DFT results

When GaIn2Sb3 (space group I-4m2) is calculated with PET-MAD-S 1.6 (machine-learned potential), the elastic constant C44 is 31.21 GPa, the Poisson's ratio (Hill average) is 0.271, the Vickers hardness (empirical estimate) is 3.579 GPa, the longitudinal speed of sound in a polycrystal is 3.678 km/s, the transverse speed of sound in a polycrystal is 2.060 km/s and the elastic Debye temperature is 212.9 K.
We ran PBEsol on a sheet of WMoTe4 and found that its work function is 4.47 eV.
We ran spline MEAM (force field) on BC8 Si and found that its energy relative to the lonsdaleite structure is 151.9 meV/atom.
When Sn2Ag3Pd3 (space group Pmm2) is calculated with PBEsol, the lowest optical phonon at the zone centre (negative if imaginary) is 56.95 cm⁻¹.
We ran HSE06 on GaSc2N3 (space group Immm) and found that its calculated smallest direct gap is 2.861 eV.
When Ga2AlAs3 (space group Cm) is calculated with MACE-MPA-0 (machine-learned potential), the shear modulus (Hill average) is 32.58 GPa and the Young's modulus (Hill average) is 84.93 GPa.
When Ca2ZrTiO6 (space group I4/m) is calculated with PBE, the calculated band gap is 2.86 eV.
We ran PBE on Fe2BiRuO6 (space group R3) (at p = 3 GPa) and found that its density of states within about 0.2 eV of the Fermi level is 0.549 states/eV per atom, its spin polarisation near the Fermi level is -87.09 % and its largest spin moment on one atom is 3.613 μB.
When BaPd2PAs (space group P4mm) is calculated with PBEsol, the volume is 20.8 Å³/atom.
When LuInGaAlO6 (space group Cm) (+2.4% uniaxial strain along [010], other dimensions held) is calculated with PBE, the mean electron effective mass is 0.29 m_e.
When RuZrSr2O6 (space group I4/m) (-3% biaxial strain parallel to (001)) is calculated with MACE-MPA-0 (machine-learned potential), the energy relative to the unstrained cell is 20.10 meV/atom and the mean in-plane stress, positive in tension is -8.254 GPa.
We ran rev-vdW-DF2 on HfMoS4 (space group P-6m2) and found that its shear modulus (Hill average) is 26.81 GPa, its Young's modulus (Hill average) is 69.37 GPa, its elastic constant C11 is 180.0 GPa, its elastic constant C12 is 70.83 GPa, its elastic constant C13 is 12.08 GPa and its elastic constant C33 is 57.76 GPa.
When In4SbAs3 (space group P-43m) is calculated with PET-OMat-S+D3(BJ) (machine-learned potential), the volume is 30.2 Å³/atom.
When Al4Ga8PdGd2 (space group P4/nbm) is calculated with PBE+U, the largest spin moment on one atom is 6.930 μB.
When AuScSi (space group P-6m2) (-1% biaxial strain parallel to (0001)) is calculated with PET-MAD-S 1.6 (machine-learned potential), the energy relative to the unstrained cell is 2.769 meV/atom and the mean in-plane stress, positive in tension is -2.596 GPa.
When Cu4SrCTe (space group R3m) is calculated with PET-MAD-S 1.6 (machine-learned potential), the lowest optical phonon at the zone centre (negative if imaginary) is -165.9 cm⁻¹.